When LaMn2PN in Cmcm is calculated with r²SCAN, the N(EF) is 0.42 per eV per atom. When Zr2NbRu5Si2 in P4/mbm is calculated with r²SCAN, the N(EF) is 0.46 per eV per atom. When intermetallic CaAg5Sn2 in Immm is calculated with r²SCAN, the N(EF) is 0.37 per eV per atom. When intermetallic Mn2Zn in I4/mmm is calculated with r²SCAN, the N(EF) is 0.63 per eV per atom. We ran r²SCAN on Ti2CTe in P6_3/mmc and found that its N(EF) is 0.32 per eV per atom. We ran r²SCAN on intermetallic Ca3Ni7Pt2 in R-3m and found that its N(EF) is 0.61 per eV per atom. We ran r²SCAN on Pd2SbTe2 in C2/m and found that its N(EF) is 0.48 per eV per atom. We ran r²SCAN on intermetallic Sc4ZrCo5 in P4/mmm and found that its N(EF) is 0.36 per eV per atom. When Mn3Pd4Ga in I4/mmm is calculated with r²SCAN, the N(EF) is 0.30 per eV per atom. We ran r²SCAN on alpha-Sn in Fd-3m and found that its N(EF) is 0.015 per eV per atom. When intermetallic LaCoZn2 in Cmcm is calculated with r²SCAN, the N(EF) is 0.46 per eV per atom. We ran r²SCAN on Sc4PtGaO (scandium platinum gallium oxide) in Cmcm and found that its N(EF) is 0.59 per eV per atom. When intermetallic LaRh2In in P4/mmm is calculated with r²SCAN, the N(EF) is 0.23 per eV per atom. We ran r²SCAN on Y5Ni2As in I4/mcm and found that its N(EF) is 0.78 per eV per atom. When Hf5Ti5Ge6 (hafnium titanium germanide) in Amm2 is calculated with r²SCAN, the N(EF) is 0.46 per eV per atom. When Sr2La2Mn4O11 (strontium lanthanum manganese oxide) in I4/mmm is calculated with r2SCAN+U, the N(EF) is 0.068 per eV per atom. When intermetallic Sr3Rh2Sn7 in Cmmm is calculated with r²SCAN, the N(EF) is 0.51 per eV per atom. We ran r²SCAN on intermetallic Ti2MoPt in Fm-3m and found that its N(EF) is 0.35 per eV per atom. When intermetallic Rh3Zn2Ga in P4/mmm is calculated with r²SCAN, the N(EF) is 0.33 per eV per atom. We ran r²SCAN on Y4NiPd3 in Pm and found that its N(EF) is 0.68 per eV per atom. When intermetallic Y2Cu4AgGa3 in P-4m2 is calculated with r²SCAN, the N(EF) is 0.55 per eV per atom. We ran r²SCAN on Zr3InN in Cmcm and found that its N(EF) is 0.48 per eV per atom. We ran r²SCAN on intermetallic MnCoNiIn in F-43m and found that its N(EF) is 0.32 per eV per atom. When CrCo5As (chromium cobalt arsenide) in P4/mmm is calculated with r²SCAN, the N(EF) is 0.80 per eV per atom. We ran r²SCAN on intermetallic RhPd2Pt2 in R-3m and found that its N(EF) is 1.42 per eV per atom. We ran r²SCAN on intermetallic Y3PdSn3 in C2/m and found that its N(EF) is 0.45 per eV per atom. We ran r²SCAN on intermetallic Ba3AgIn2 in Cmmm and found that its N(EF) is 0.49 per eV per atom. We ran r²SCAN on intermetallic Ti5Cu in P-62m and found that its N(EF) is 1.12 per eV per atom. We ran r²SCAN on intermetallic CaMg13 in Fm-3c and found that its N(EF) is 0.28 per eV per atom. We ran r²SCAN on intermetallic Sc6Ag5 in Immm and found that its N(EF) is 0.76 per eV per atom. When intermetallic Y3RuSn2 in Pnma is calculated with r²SCAN, the N(EF) is 0.64 per eV per atom. We ran r²SCAN on intermetallic CuIn5 in I4/mcm and found that its N(EF) is 0.39 per eV per atom.